DFT results

Ca2Cu2PAs in P-6m2, No. 187, (11-20) surface plane, 8.1 Å film | optB86b-vdW | ionization potential 3.89 eV
Al2S2Se in C2/m, sheet, 4 layers | DFT (LDA) | ionization potential 6.08 eV
PbCdSnS3 in P3m1, No. 156, (11-20) surface plane, 8.1 Å film | MS0 | ionization potential 4.89 eV
CaMg2AsSb in P3m1, No. 156, (11-20) surface plane, 11.2 Å film | hybrid DFT (HSE06) | ionization potential 4.72 eV
Rb2Cd2OSe2 in C2/m, (010) surface, 8.5 Å film | hybrid DFT (HSE06) | ionization potential 4.98 eV
cristobalite-type GeO2 in P41212, No. 92, (001) surface plane, 10.8 Å film | DFT-PBEsol | ionization potential 8.07 eV
BaSn2Te3 in Pmc21, (110) surface, 4.1 Å film | DFT (r2SCAN) | ionization potential 4.82 eV
Lu4Hf3O12 in P-1, No. 2, (100) surface plane, 12.0 Å film | DFT-PBEsol | ionization potential 5.64 eV